| Compound | Symmetry | Case | Functional | Remark | Result |
|---|---|---|---|---|---|
| cubic RhTiAs | F-43m | uniaxial strain ε = +1% along [111] | r2SCAN | - | computed smallest direct gap 1.956 eV |
| Ba2CaSe3 | P-3m1 | - | LC-ωPBE | - | computed band gap 7.62 eV |
| SrCaC2O6 | R-3 | - | SCAN+rVV10 | doubtful | electron effective mass 0.79 m_e |
| triclinic ordered TcAs₁.₅P₂.₅ | P1 | - | HISS | - | computed smallest direct gap 1.376 eV; hole mass (harmonic mean over directions) 0.578 m_e |
| CuInSi2O6 | R32 | - | SevenNet-0 (machine-learned potential) | - | elastic Debye temperature 663.0 K |
| tetragonal In₂CdZr | P4/mmm | - | r2SCAN | without LO-TO splitting | highest zone-center phonon 185 cm-1 |
| monoclinic Mo₃SSe₄Te | Cm | ε_biax = -3.6% in the (100) plane, all other strains zero | r2SCAN+D3(BJ) | without LO-TO splitting | highest zone-center phonon 415 cm-1 |
| trigonal ordered Ga₀.₅Al₀.₅N | P3m1 | - | HSE06 | doubtful: it includes the strain energy of another functional's geometry | formation energy -1.07 eV/atom |
| hexagonal NbYN₂ | P6₃/mmc | biaxial ε_∥ = +1.5%, (0001) plane | optB86b-vdW | - | volume 12.4 Å³/atom |
| trigonal Zn₂Be₄S₃Se₃ | P3m1 | - | r2SCAN | - | lowest optical phonon at the zone centre (negative if imaginary) 48.08 cm⁻¹ |
| triclinic ZnMg₃Cd₂Se₆ | P1 | - | PBEsol | without LO-TO splitting | highest zone-center phonon 290 cm-1 |
| WHfS2Se2 | R3m | - | SCAN+rVV10 | - | volume 21.1 Å³/atom |
| monoclinic Zn₂Cd₃STe₄ | Cm | biaxial ε_∥ = -1.2%, (010) plane | PBEsol+D3(BJ) | - | computed band gap 0.71 eV |
| monoclinic Hg₃STe₂ | C2 | - | r2SCAN | - | lowest optical phonon at the zone centre (negative if imaginary) 27.19 cm⁻¹ |
| tetragonal Au₂PSe₄ | I-42m | - | PBEsol | - | formation energy 0.05 eV/atom |
| trigonal Hg₄Zn₂Se₅Te | P3m1 | - | PET-MAD-S 1.6 (machine-learned potential) | - | lowest optical phonon at the zone centre (negative if imaginary) 17.86 cm⁻¹ |